DFT results

CN|Si1Ge2Si1|H at +0.5% strain with 4×10¹² electrons per cm²
functional: VASP (PBE, rigid bands)
gate voltage: -2.70 V
capacitance-equivalent thickness: 1.95 nm

Ca3Be2As2S2 (R-3m)
functional: r2SCAN
volume: 20.0 Å³ per atom

TbRe4Si2 (Cmmm)
functional: r2SCAN
energy of formation: -0.49 eV per atom

LiAgF6 (R-3)
functional: DD-RSH-CAM with spin-orbit coupling
calculated band gap: 5.95 eV